{"compound": "pyrochlore Pr2Sn2O7", "method": "r²SCAN+rVV10", "remark": "4f moments left out", "total magnetic moment per atom [μB per atom]": 0.00}
{"compound": "tantalum germanide (Ta3Ge)", "space_group": "Cmcm", "method": "PBEsol", "total magnetic moment per atom [μB per atom]": 0.00}
{"compound": "SrCaYInTe4", "space_group": "P2/m", "method": "r²SCAN", "total magnetic moment per atom [μB per atom]": 0.00}
{"compound": "YWC2", "space_group": "Pnma", "method": "r²SCAN", "total magnetic moment per atom [μB per atom]": 0.00}